formula, functional, remark, "200 °C forward rate constant, log10(k/s⁻¹)", "300 °C forward rate constant, log10(k/s⁻¹)", "400 °C forward rate constant, log10(k/s⁻¹)", "lg(k_rev/s⁻¹) at 300 °C, site-normalised, unit coverages", log10 of the reactive uptake coefficient per gas-surface collision at T = 300 °C
elementary step Zn(C₂H₅)F* + * → Zn(C₂H₅)* + F* on Ru(0001), harmonic transition-state theory on rev-vdW-DF2, this method missed its lab check on barriers, 12.0, 12.2, 12.4, 11.4, 0.0
elementary step CO₂* + * → CO* + O* on Mo(321), harmonic transition-state theory on optB88-vdW//rev-vdW-DF2, the same calculation in rev-vdW-DF2 missed its lab check on barriers, 8.9, 9.6, 10.1, -1.9, 0.0